Computed values

Task: estimate the RPBE result for diffusion of the Si vacancy along the (011) twin boundary in C54 TiSi2 (cell setting with a < b < c) (remark: not checked against measurements).
Answer: segregation energy from the same defect in bulk TiSi2 (negative if bound) -0.36 eV